{"compound": "LaFBr2", "space_group": "P6_3/mmc, #194", "system": "-0.75% strain applied along the [11-20] axis", "method": "PET-MAD-S 1.6+D3(BJ) (machine-learned potential)", "remark": "without LO-TO splitting", "maximum zone-center phonon frequency (no LO-TO splitting) [1/cm]": 308}
{"compound": "BaCaBeSb2", "space_group": "Cmc2_1, #36", "method": "SevenNet-0 (machine-learned potential)", "atomic volume [A^3/atom]": 30}
{"compound": "HfNbCSn", "space_group": "P6_3mc, #186", "method": "PBEsol", "lowest q = 0 optical phonon frequency ν_opt (minus sign if imaginary) [1/cm]": 61.21, "basal-plane ρ_e-ph at 300 K [uOhm cm]": 20.29, "c-axis ρ_e-ph at 300 K [uOhm cm]": 61.78, "EPC constant λ": 0.555, "electron MFP at 300 K [nm]": 5.675}
{"compound": "TiW3B4", "space_group": "Pmm2, #25", "method": "PBEsol", "atomic volume [A^3/atom]": 10}
{"compound": "KZnSb", "space_group": "F-43m, #216", "method": "LDA", "formation enthalpy [eV/atom]": -0.2}
{"compound": "Al4NP2As", "space_group": "Pmm2", "system": "+0.5% uniaxial strain along [001]", "method": "PBEsol", "remark": "doubtful", "static relative permittivity": 13}
{"compound": "Zn2HfO4", "space_group": "Cmmm, #65", "method": "PBE0", "computed VBM–CBM gap [eV]": 4.6}
{"compound": "MgSc3FeCo", "space_group": "I4/mmm", "method": "r2SCAN", "remark": "doubtful: the cells may be in different spin or electronic states, so their differences needn't come from the stated change", "atomic volume [A^3/atom]": 18}